Within r2SCAN+rVV10, LiBH4·H2O (P21/c, #14) is found to have a single-layer thickness (outermost atoms, center to center) of 3.96 Å, a bulk interlayer spacing of 5.39 Å and a nearest atom-pair distance across the interlayer gap of 1.88 Å.
Within r2SCAN+rVV10, lithium hexahydroxoplatinate(IV) (Li2Pt(OH)6) (P-3, #147) is found to have a single-layer thickness (outermost atoms, center to center) of 3.61 Å, a layer strain upon isolation from the bulk of -0.7 %, a bulk interlayer spacing of 4.45 Å and a nearest atom-pair distance across the interlayer gap of 1.86 Å.
MoMnSe4 (Cm, #8) was studied in r2SCAN+rVV10, where its single-layer thickness (outermost atoms, center to center) equals 3.35 Å, its bulk interlayer spacing equals 6.15 Å and its nearest atom-pair distance across the interlayer gap equals 3.57 Å.
Within r2SCAN+rVV10, copper(II) fluorosulfate (CuS2O6F2) (P-1, #2) is found to have a single-layer thickness (outermost atoms, center to center) of 6.23 Å, a bulk interlayer spacing of 6.74 Å and a nearest atom-pair distance across the interlayer gap of 2.81 Å.
Within r2SCAN+rVV10, Mn2TeSe3 (P-3m1) is found to have a single-layer thickness (outermost atoms, center to center) of 3.42 Å, a layer strain upon isolation from the bulk of -2.1 %, a bulk interlayer spacing of 5.77 Å and a nearest atom-pair distance across the interlayer gap of 3.44 Å.
YGaS3 (Ama2) was studied in r2SCAN+rVV10, where its single-layer thickness (outermost atoms, center to center) equals 7.46 Å, its bulk interlayer spacing equals 10.36 Å and its nearest atom-pair distance across the interlayer gap equals 3.53 Å.
Within r2SCAN+rVV10, RuSrP (P4/nmm, #129) is found to have a single-layer thickness (outermost atoms, center to center) of 5.18 Å, a layer strain upon isolation from the bulk of 0.3 %, a bulk interlayer spacing of 8.98 Å and a nearest atom-pair distance across the interlayer gap of 4.60 Å.
Mn3Cl7F (Cm, #8) was studied in r2SCAN+U+rVV10, where its single-layer thickness (outermost atoms, center to center) equals 2.88 Å, its layer strain upon isolation from the bulk equals 0.0 %, its bulk interlayer spacing equals 5.66 Å and its nearest atom-pair distance across the interlayer gap equals 3.47 Å.
Within r2SCAN+rVV10, chromium disulfide (CrS2) (P-3m1, #164) is found to have a single-layer thickness (outermost atoms, center to center) of 2.76 Å, a layer strain upon isolation from the bulk of -1.8 %, a bulk interlayer spacing of 5.32 Å and a nearest atom-pair distance across the interlayer gap of 3.28 Å.
Within r2SCAN+U+rVV10, Cr3TeBr7 (P3m1) is found to have a single-layer thickness (outermost atoms, center to center) of 3.20 Å, a layer strain upon isolation from the bulk of 0.0 %, a bulk interlayer spacing of 6.20 Å and a nearest atom-pair distance across the interlayer gap of 3.81 Å.
Within r2SCAN+rVV10, CrSeS (P-3m1, #164) is found to have a single-layer thickness (outermost atoms, center to center) of 3.03 Å, a layer strain upon isolation from the bulk of -0.2 %, a bulk interlayer spacing of 6.26 Å and a nearest atom-pair distance across the interlayer gap of 3.58 Å.
tungsten ditelluride (WTe2) (R3m, #160) was studied in r2SCAN+rVV10, where its single-layer thickness (outermost atoms, center to center) equals 3.59 Å, its layer strain upon isolation from the bulk equals 0.0 %, its bulk interlayer spacing equals 7.15 Å and its nearest atom-pair distance across the interlayer gap equals 4.10 Å.